Computed values

bare, unpassivated (-111) surface of the monoclinic polymorph of ZrO2, surface Zr atom (bonded to 5 O, and to F of the adsorbate; 0.7 Å below the adsorbate-free surface's top heavy atom) beside the adsorbed product of the step WF5* → WF4* + F* (earlier: WF6 dissociates at its bond to F), surface coverage 0.75 nm⁻²
functional: PBEsol ΔSCF on r²SCAN+rVV10 geometries
remark: its lab check passed, but had no case like this; the product may have lower forms; less sure for a transition metal in a compound
Zr 3d5/2 CLS relative to the substrate component: 0.00 eV